Task: estimate the r2SCAN+rVV10 result for KNaGa2Ti4O12 in C2/c.
Answer: modulus of rigidity 32 GPa and Young's modulus of elasticity 86 GPa

Q: What does DFT-r2SCAN give for monoclinic Na3Y4AgSe6S2 in P2/m?
A: The modulus of rigidity is 25 GPa and the Young's modulus of elasticity is 63 GPa.

Q: What does DFT-r2SCAN give for orthorhombic Li2WO4·H2O in Ama2?
A: The modulus of rigidity is 12 GPa and the Young's modulus of elasticity is 30 GPa.

Task: estimate the DFT-r2SCAN result for Ti2FeCo in Fm-3m.
Answer: modulus of rigidity 89 GPa and Young's modulus of elasticity 222 GPa

Q: What does r2SCAN+U give for triclinic Ag6Mn5AuF36 in P-1?
A: The modulus of rigidity is 15 GPa and the Young's modulus of elasticity is 39 GPa.

Task: estimate the DFT-r2SCAN result for orthorhombic Li2HgSiO4 in Pnma.
Answer: modulus of rigidity 40 GPa and Young's modulus of elasticity 105 GPa

Q: What does r2SCAN+rVV10 give for monoclinic Ca3GeI2 in C2/m?
A: The modulus of rigidity is 17 GPa and the Young's modulus of elasticity is 41 GPa.

Q: What does DFT-r2SCAN give for hexagonal ScZr2NbN4 in P6_3/mmc?
A: The modulus of rigidity is 157 GPa and the Young's modulus of elasticity is 392 GPa.

Q: What does DFT-r2SCAN give for hexagonal Ti3AlSnB3 in P-6m2?
A: The modulus of rigidity is 125 GPa and the Young's modulus of elasticity is 293 GPa.

Task: estimate the r2SCAN+U result for Na5TlCo2Hf2V6O24 in C2/c.
Answer: modulus of rigidity 39 GPa and Young's modulus of elasticity 101 GPa

Q: What does r2SCAN+rVV10 give for orthorhombic Te2SO7 in Pmn2_1?
A: The modulus of rigidity is 22 GPa and the Young's modulus of elasticity is 56 GPa.

Task: estimate the DFT-r2SCAN result for L21 Co2TaAl.
Answer: modulus of rigidity 121 GPa and Young's modulus of elasticity 305 GPa

Experiment gives ZrO2 (Fm-3m) a Young's modulus of 200 GPa (cubic, ceramic, 293 K). Experiment gives ZrO2 (phase not stated) a shear modulus of 95 GPa (ceramic, 298 K, dense, CaO-stabilised).
Task: estimate the DFT-r2SCAN result for cubic zirconia in Fm-3m.
Answer: modulus of rigidity 116 GPa and Young's modulus of elasticity 302 GPa

Task: estimate the DFT-r2SCAN result for monoclinic Rh7CuGe8 in Pm.
Answer: modulus of rigidity 72 GPa and Young's modulus of elasticity 188 GPa

Q: What does DFT-r2SCAN give for tetragonal Zr2Pd9Hg in P4/mmm?
A: The modulus of rigidity is 68 GPa and the Young's modulus of elasticity is 179 GPa.

Q: What does DFT-r2SCAN give for tetragonal PbTeO3 (lead tellurite) in P4_1?
A: The modulus of rigidity is 21 GPa and the Young's modulus of elasticity is 53 GPa.

Task: estimate the DFT-r2SCAN result for potassium graphite (KC8).
Answer: modulus of rigidity 79 GPa and Young's modulus of elasticity 191 GPa

Task: estimate the DFT-r2SCAN result for tetragonal Fe3Au2Al2 in I4/mmm.
Answer: modulus of rigidity 51 GPa and Young's modulus of elasticity 138 GPa

Task: estimate the DFT-r2SCAN result for orthorhombic NbMnSi in Pnma.
Answer: modulus of rigidity 122 GPa and Young's modulus of elasticity 301 GPa

Q: What does DFT-r2SCAN give for tetragonal Ti2CuHg in P4mm?
A: The modulus of rigidity is 53 GPa and the Young's modulus of elasticity is 139 GPa.

Task: estimate the DFT-r2SCAN result for tetragonal Ti3Fe9Al4 in P4/mmm.
Answer: modulus of rigidity 44 GPa and Young's modulus of elasticity 118 GPa

Task: estimate the r2SCAN+D4 result for rhombohedral Sb16Te3 in R-3m.
Answer: modulus of rigidity 24 GPa and Young's modulus of elasticity 60 GPa

Task: estimate the DFT-r2SCAN result for AgIn5Hf2(BO3)8 in P63/m.
Answer: modulus of rigidity 50 GPa and Young's modulus of elasticity 134 GPa

Q: What does DFT-r2SCAN give for monoclinic Ba2Cu5Si2 in C2/m?
A: The modulus of rigidity is 22 GPa and the Young's modulus of elasticity is 58 GPa.